{"compound": "Mg3BiN", "space_group": "Pm-3m", "system": "at 300 K", "method": "DFT-r2SCAN", "third-order force as a percentage of the second-order force for classical thermal displacements": 15, "4ph percentage of the scattering rate of heat-carrying modes": 6, "percentage contribution of tunneling to thermal conductivity": 5}
{"compound": "Sr2SnS3F2", "space_group": "Pnma", "method": "DFT-r2SCAN", "Sr-projected mean phonon frequency [cm⁻¹]": 123, "Sn-projected mean phonon frequency [cm⁻¹]": 147, "S-projected mean phonon frequency [cm⁻¹]": 226, "F-projected mean phonon frequency [cm⁻¹]": 239}
{"compound": "aluminum orthoniobate", "space_group": "C2/m", "system": "electrons in the conduction band", "method": "r2SCAN+SOC", "thermoelectric power (TEP) at 600 K with doping of 1e+18 per cubic centimetre [μV/K]": -703, "thermoelectric power (TEP) at 600 K with doping of 1e+19 per cubic centimetre [μV/K]": -505, "thermoelectric power (TEP) at 600 K with doping of 1e+20 per cubic centimetre [μV/K]": -310, "thermoelectric power (TEP) at 600 K with doping of 1e+21 per cubic centimetre [μV/K]": -137}
{"compound": "Sc6SiSe5", "space_group": "C2/m", "method": "DFT-r2SCAN", "nearest-neighbour Sc–Si distance [Å]": 2.60, "nearest-neighbour Sc–Se distance [Å]": 2.73}
{"compound": "CrAg2O2", "space_group": "P-3m1", "method": "r2SCAN+U", "net magnetization [Bohr magnetons per atom]": 0.6}
{"compound": "calcium diiodide", "space_group": "P-3m1", "system": "300 K", "method": "r2SCAN+rVV10", "frequency at 50% cumulative lattice thermal conductivity [cm⁻¹]": 38, "frequency at 90% cumulative lattice thermal conductivity [cm⁻¹]": 78}
{"compound": "SrMo2O12As2", "space_group": "P2_1/c", "method": "DFT-r2SCAN", "As a-axis RMS displacement at 298 K [Å]": 0.066, "root mean square displacement (RMSD) of As along the crystallographic b axis at 298 K [Å]": 0.089, "root-mean-square displacement of arsenic along the c axis at 298 K [Å]": 0.081, "O a-axis RMS displacement at 298 K [Å]": 0.106, "root mean square displacement (RMSD) of O along the crystallographic b axis at 298 K [Å]": 0.106, "root-mean-square displacement of oxygen along the c axis at 298 K [Å]": 0.109}
{"compound": "MnBaPF", "space_group": "P4/nmm", "method": "DFT-r2SCAN", "per-axis rms displacement of Ba atoms from equilibrium at 298 K [Å]": 0.091, "per-axis rms displacement of Mn atoms from equilibrium at 298 K [Å]": 0.088, "per-axis rms displacement of P atoms from equilibrium at 298 K [Å]": 0.088, "per-axis rms displacement of F atoms from equilibrium at 298 K [Å]": 0.107}